We ran r²SCAN+D3(BJ) on Zr3TaSe8 (space group P2/m, No. 10) and found that its ΔH_f is -1.39 eV per atom.
When ordered In0.5Ga1.5O3 (space group R-3, No. 148) (12% unlike-species pairs, R-3 ordering) is calculated with PBE+D3(BJ) (remark: doubtful: it includes the strain energy of another functional's geometry), the ΔH_f is -1.79 eV per atom.
When HfGeTiO6 (space group Imm2) is calculated with r²SCAN+rVV10 (remark: doubtful: it includes the strain energy of another functional's geometry), the ΔH_f is -2.72 eV per atom.
When CaMnTe2 (space group C2/m, No. 12) is calculated with DFT-LDA (remark: doubtful: it includes the strain energy of another functional's geometry), the ΔH_f is -0.77 eV per atom.
When CaBe2Ge2-type SrPt2As2 is calculated with DFT-LDA (remark: doubtful: it includes the strain energy of another functional's geometry), the ΔH_f is -0.78 eV per atom.
We ran DFT (PBEsol) on Li2TaNbO6 (space group R-3, No. 148) and found that its ΔH_f is -2.65 eV per atom.
We ran DFT-LDA on MnFePt2 (space group Pmmm) (remark: doubtful: it includes the strain energy of another functional's geometry) and found that its ΔH_f is -0.17 eV per atom.
When CoAu2Ag (space group C2/m) is calculated with DFT (PBEsol), the ΔH_f is 0.23 eV per atom.
We ran PW91 on ordered In0.75Al0.25N (space group P3m1, No. 156) (remark: doubtful: it includes the strain energy of another functional's geometry) and found that its ΔH_f is -0.23 eV per atom.
We ran PET-OMat-S (machine-learned potential) on CaMgSeTe (space group R3m, No. 160) and found that its ΔH_f is -1.39 eV per atom.
When MgCd2SnO4 (space group Amm2, No. 38) is calculated with PBE+D3(BJ), the ΔH_f is -1.39 eV per atom.
When SrPI (space group I4mm) is calculated with MACE-MPA-0 (machine-learned potential), the ΔH_f is -0.79 eV per atom.
When Zr4GeBi7 (space group Pm) is calculated with DFT (PBEsol), the ΔH_f is -0.37 eV per atom.
When SrTiO3 (space group P63/mmc, No. 194) is calculated with DFT (PBE), the ΔH_f is -3.12 eV per atom. Experimentally, SrTiO3 (Pm-3m) has a formation enthalpy of -1672.4 kJ/mol (298 K).
We ran LAK on Mn4Ir3RhSi4 (space group Pm, No. 6) (remark: doubtful: it includes the strain energy of another functional's geometry) and found that its ΔH_f is -0.70 eV per atom.
We ran DFT (PBE) on Ca3Ni8Al4 (space group P63mc, No. 186) and found that its ΔH_f is -0.41 eV per atom.